Computed values

LDA run on Mg and Si co-doped wurtzite AlN (8.33% and 8.33% of cation sites, respectively), stress-free, one quasi-random Al40Mg4Si4N48 cell (remark: not checked against measurements) finished: lattice constant a = 3.094 angstrom, unit-cell parameter c = 4.953 angstrom
r²SCAN+rVV10 run on polar orthorhombic (Pca21) HfO2 with Nb on 3.12% of the cation sites and N on 1.56% of the anion sites, stress-free, one quasi-random Hf31NbO63N cell finished: mass density ρ = 10.434 g/cm3, effective frequency of the polar phonons = 311 cm-1
detailed balance with unit sticking on rev-vdW-DF2 run on PhMe adsorbed on Mo(110) (remark: this method missed its lab check on binding energies) finished: lg(k_des/s⁻¹) at T = 200 °C = -9.1, lg(k_des/s⁻¹) at T = 300 °C = -4.3, lg(k_des/s⁻¹) at T = 400 °C = -0.9
ωB97M-V/C-PCM//B3LYP-D4 run on hydrolytic cleavage of the Si-Si bond of SiH(SiH3)F-SiH3 in liquid water (cluster model for Si), 3 further explicit waters, in pure water, an alternative to the lowest path found, associative path (remark: this method missed its lab check) finished: ΔG‡ at 25 °C (maximum rise in G from the reactants or any prior minimum) = 111.0 kJ/mol
LAK on r²SCAN geometries run on amorphous InGaZnO4, O atom (neighbours Ga at 2.04 Å (which has 5 O), In at 2.12 Å (6 O), In at 2.13 Å (5 O), In at 2.49 Å (5 O); 2.61 Å from the defect) at an O vacancy (charge +1; the missing O was bonded to 3 In and 1 Zn; nearest metals In at 2.1 Å, In at 2.3 Å, In at 2.4 Å, Zn at 2.4 Å and Zn at 3.0 Å) (remark: not checked against measurements; a learned potential made the glass; it may ionize in a larger cell; this form is never the stable one in HSE06) finished: one-third of the trace of the ¹⁷O hyperfine tensor = -90.0 MHz, smallest-magnitude principal component of the oxygen-17 hyperfine interaction = -83.0 MHz, oxygen-17 principal hyperfine parameter A of intermediate magnitude = -83.0 MHz, principal ¹⁷O HFCC (largest in magnitude) = -103 MHz
optB88-vdW//rev-vdW-DF2 run on C2H2(ads) → 2 CH(ads) on Al3Ti(110) with Al termination (remark: not checked against measurements) finished: energy of reaction with all species adsorbed separately = 0.13 eV
r²SCAN+rVV10 run on wurtzite GaN with Zn on 33.3% of the cation sites and Ta on 16.7% of the cation sites, stress-free, one quasi-random Ga24Zn16Ta8N48 cell, uniform polarization reversal through the layered hexagonal structure (remark: not checked against measurements) finished: polarisation switching barrier = 210.1 meV per formula unit, energy of the polarization-reversed state with respect to the starting state, for a fixed dopant arrangement = -6.9 meV per formula unit, Ps along c (ΔP/2) = 122.3 μC/cm2
ωB97M-V/SMD//B3LYP-D4 run on aqueous Si(OSiH3)(OH)2-OSiH3 + H3PO4 + H3O⁺ reaction (Si–O cleavage, SiO2 cluster model), 3 further explicit waters, etchant at 1 mol/L, its parts already together, associative path (remark: this method missed its lab check) finished: complexation free energy at 25 °C (reactant complex minus separated reactants) = 20.8 kJ/mol, free energy of the Si–O bond-forming transition state TS1 relative to the isolated reactants at 25 °C = 60.1 kJ/mol, relative Gibbs energy of intermediate 1 (adduct, 25 °C, separated reactants = 0) = 53.3 kJ/mol, ΔG of TS2 vs. separated reactants (H transfer, 25 °C) = 65.1 kJ/mol, Gibbs energy ΔG of the 2nd intermediate (addition complex) relative to the infinitely separated reactants at 25 °C = 64.6 kJ/mol, ΔG of the product complex vs. separated reactants (25 °C) = 36.0 kJ/mol
PBE0-D3(BJ)//ωB97X-D3(BJ) run on gas-phase oxidative addition CoCp(CO) + HCl → CoHCpCl(CO) (remark: the same calculation in ωB97M-V missed its lab check on transition metals' reaction enthalpies; a species has a lower, rearranged form) finished: enthalpy change from reactants to products at 298 K = -41.8 kJ/mol
r²SCAN run on HfSiO4 (I41/amd), Y on Hf's site next to interstitial H, charge 0, C1 symmetry, local vibrational mode: the 2nd highest of 4, a bend or wag of H across its bond to O finished: KE(defect H)/KE(mode) = 0.85, fraction of the mode's kinetic energy on one O atom 0.99 Å from the defect H atom = 0.05, mode KE fraction on one nearby Si = 0.03, inclination to the c axis of the motion of the hydrogen atom in the defect = 60 degrees
r²SCAN ΔSCF on r²SCAN+rVV10 geometries run on Ir(111), with a quarter layer of O in fcc hollows (2×2), Cl atom (in ClHSi; bonded to Si, and to Ir of the surface) of reacted SiH2Cl2 (split into ClHSi (on Ir and O), OH (with O from the slab, with no bond to the surface) and Cl (on Ir)), coverage 0.98 per nm² (remark: its lab check passed, but had no case like this; other products may be lower) finished: chlorine 2p3/2 electron binding energy below the Fermi level after calibration against a single experimental peak = 198.67 eV
r²SCAN run on interfacial W in Mo(110)/bcc Ta(110) matched in a coincidence cell, one solute atom per 0.63 nm², matched at 9:8 surface cells, rotated by 19.5°, Ta strained by 1.1% and 1.1% (remark: not checked against measurements; an idealized interface, with no sites tried inside the Ta; an atom of the conductor has entered the other material) finished: FS segregation energy on the Ta side of the fracture (reference: substitutional solute in bulk Mo, negative = bound) = 1.88 eV
r²SCAN run on Zr2Ni7 (C2/m), r2SCAN structure, axes a < c < b finished: ρλ (constant λ, from direction-averaged σ) = 13.1 ×10⁻¹⁶ Ω m²
r²SCAN+rVV10 run on polar orthorhombic (Pca21) Hf0.5Zr0.5O2 with N on 9.38% of the anion sites and compensating vacancies on 4.69% of the O sites, stress-free, one quasi-random Hf16Zr16O55N6 cell (remark: a more distorted form of the stress-free polar phase is lower) finished: tr(ε^S)/3 (static, relative) = 24.7, low-frequency dielectric constant along [100], the long axis, at constant strain = 21.9, static relative permittivity εr along the b axis at constant strain = 25.2, static dielectric constant parallel to the polarization axis c at constant strain = 27.0
scalar-relativistic r²SCAN run on isolated neutral Ar–Mn atom pair, lowest electronic state found finished: energy gap between the two lowest electronic configurations found at 2.2 Å = 0.95 eV
transition-state theory on CCSD(T)//PBE0-D3(BJ) run on gas-phase reaction IrCl(CO)2 + NH3 → Ir(NH2)(CO)2 + HCl (remark: not checked against measurements; the saddle lies below the separated products; a lower saddle may have been missed; the barrier from the reactants' complex may be much higher) finished: log10 of the reaction frequency per molecule (s⁻¹) in 100 Pa of co-reactant at 200 °C = -3.0, log10 of the reaction frequency per molecule (s⁻¹) in 100 Pa of co-reactant at 300 °C = -2.1, log10 of the reaction frequency per molecule (s⁻¹) in 100 Pa of co-reactant at 400 °C = -1.4
PBEsol run on AlN (P63mc), ordered alloy with Zn on 1 of 8 Al sites, wurtzite structure, neutral Al7ZnN8 cell of symmetry P3m1, in tension along [0001], other stresses relaxed finished: true stress at 1% elongation = 2.13 GPa, true stress at 2.5% elongation = 6.45 GPa, true stress at 5% elongation = 14.7 GPa, true stress at 7.5% elongation = 22.6 GPa, true stress at 10% elongation = 29.8 GPa, true stress at 12.5% elongation = 35.6 GPa
PBEsol ΔSCF on r²SCAN geometries run on monoclinic hafnium dioxide, complex of Zr replacing Hf and a native O interstitial, charge +2, atom: Hf with 8 O at 2.04 to 2.27 Å, 2.3 Å from the defect (remark: such values missed their lab check, which had only other elements; the frozen core may make Hf's shifts 10 to 20% too large) finished: Hf 4f binding energy shift with respect to the pristine bulk = 0.65 eV
r²SCAN+rVV10 on rev-vdW-DF2 geometries run on bare (111) surface of Cu2O, ordered monolayer of the phosphonic acid C11H25O4P (R-PO(OH)2 → RPO3H* + H*, R = 11-hydroxyundecyl, H* on a surface anion), 3.23 molecules per nm², 1 per cell (remark: this kind of calculation missed its lab check; such changes were mostly too negative; a non-stoichiometric surface may be more stable; includes a rearrangement of the surface) finished: coating-induced work function change Δφ from the vacuum level shift under flat-band conditions = -0.85 eV
DD-PBE0 on HSE06 geometries run on zincblende SiGe (F-43m, cubic), native Si interstitial, an ordered alloy, charge -1, spin 1/2, about C1 symmetry, nucleus: Si with 4 Ge at 2.40 to 2.41 Å, 2.96 Å from the atom with the most spin, mean of 2 alike (remark: the state is in doubt; probably depends on the cell's size) finished: Voronoi spin population of the atom = 0.029 electrons
rev-vdW-DF2//r²SCAN+rVV10 run on amorphous Al2O3 with 7.2 OH/nm², reaction [C8H17S]* + Mo(CO)6 → [C8H17S]Mo(CO)5* + CO at a full inhibitor layer of 1-octanethiol (bound by OctSH + OH* → C8H17S* + H2O; 4.5 per nm²), less one molecule per cell,, 1.11 nm² cell (remark: not checked against measurements; one patch of a glass that a learned potential made; the slab has a lower form) finished: energy of the adsorbed products relative to the separated reactants = 0.99 eV, ΔE_rxn (separated reactants → separated products) = 1.12 eV
PBEsol run on Al2Sc (Fd-3m), antisite disorder, long-range order parameter 0.76, where 1 is ordered and 0 random finished: RMS atomic displacement from lattice sites = 0.14 angstrom, largest principal strain against the perfect crystal at equal volume (in any cell, uncertain by up to 2 points) = 0.4 %
HSE06 run on β-trisilicon tetranitride, Cr replacing Si, charge -2, spin 2, about Cs symmetry, nucleus: Cr with 4 N at 1.94 to 2.00 Å, part of the defect and with the most spin (remark: not checked against measurements; the sign means little, as η is near 1) finished: ⁵³Cr quadrupole coupling constant = 37.5 MHz, quadrupolar asymmetry parameter ηQ = 0.95
rev-vdW-DF2 run on atomic H on the Ru/Si-terminated CsCl-type RuSi(110) surface, 1.4 H atoms/nm², most stable site finished: ν_min(H) (lowest of 3 modes, fixed host) = 288 cm-1, H local vibrational mode (LVM) frequency, middle of three, host frozen = 450 cm-1, wavenumber ν̃ of the highest of three localised hydrogen vibrations in a static lattice = 1862 cm-1